Simulation summary

With r²SCAN, we obtain for the (100) bcc Fe surface in Im-3m (terminated by Fe over Fe) a direction-averaged surface stress (tensile positive) of 2.2 N/m. With r²SCAN, we obtain for the (001) low-temperature Ir2LaSi2 surface (terminated by a half layer of La over Si) a direction-averaged surface stress (tensile positive) of 1.2 N/m. Calculations on the (110) Ti4P3 surface in I-43d (terminated by a half layer of Ti over TiP) with r²SCAN yield a direction-averaged surface stress (tensile positive) of 1.5 N/m. Calculations on the (010) Ga2PdTm surface in Cmcm (terminated by Pd over 2 Ga) with r²SCAN yield a direction-averaged surface stress (tensile positive) of 1.0 N/m. With r²SCAN, we obtain for the (001) PdMg4Sr surface in Pmma (terminated by Sr over 2 Mg) a direction-averaged surface stress (tensile positive) of 0.4 N/m. With r2SCAN+rVV10, we obtain for the (110) InTe surface in Fm-3m (terminated by InTe over InTe) a direction-averaged surface stress (tensile positive) of 0.8 N/m. Calculations on the (100) surface of Li2RhAl in F-43m (ending in half a plane of LiAl over LiRh) with r²SCAN yield a direction-averaged surface stress (tensile positive) of 0.8 N/m. With r²SCAN, we obtain for the (102) AlBaGeF surface in P4/nmm (terminated by AlF over BaGe) a direction-averaged surface stress (tensile positive) of 0.8 N/m. With r2SCAN+U, we obtain for the (110) surface of Na2CuCrF7 in Pnma (ending in half a plane of F over F, F, 2 F, 2 F, Na4Cu2Cr2, 2 F, 2 F, F, F, 2 F and F) a direction-averaged surface stress (tensile positive) of 1.3 N/m. With r²SCAN, we obtain for the (0001) Pt2NiO6 surface in P-31m (terminated by a half layer of Ni over 3 O) a direction-averaged surface stress (tensile positive) of -1.2 N/m. Calculations on the (110) AgTh2 surface in I4/mcm (terminated by a half layer of Ag over Th) with r²SCAN yield a direction-averaged surface stress (tensile positive) of 1.8 N/m. Calculations on the (010) RhYSr2O6 surface in P21/c (terminated by O over O and Sr) with r²SCAN yield a direction-averaged surface stress (tensile positive) of -0.5 N/m. Calculations on the (201) GeVTe6 surface in C2/m (terminated by a half layer of Te over Te, Te, a half layer of Te and V) with r2SCAN+rVV10 yield a direction-averaged surface stress (tensile positive) of 0.1 N/m. With r²SCAN, we obtain for the (211) Al14Mg13 surface in Im-3m (terminated by MgAl (out of MgAl3) over Al, Mg2Al2, 2 Al (out of MgAl3) and 2 Mg) a direction-averaged surface stress (tensile positive) of 1.4 N/m. Calculations on the (100) NH4BePO4 surface in Pna21 (terminated by a half layer of H over a half layer of N2H4O2, a half layer of H and Be) with r²SCAN yield a direction-averaged surface stress (tensile positive) of 0.4 N/m. With r²SCAN, we obtain for the (10-12) RhB surface in P63/mmc (terminated by Rh over 2 B) a direction-averaged surface stress (tensile positive) of 4.2 N/m.